Calculated properties

DFT (r2SCAN) run on Mo6NbS8 (P-1, #2) finished: formation energy = -0.82 eV/atom
r2SCANh run on MgAl26As26Te (F-43m) finished: formation energy = -0.65 eV/atom
r2SCAN+rVV10 run on Cs2CoO2 (I4/mmm) finished: formation energy = -1.34 eV/atom
DFT (r2SCAN) run on IrTaO5 (Cc) finished: formation energy = -1.88 eV/atom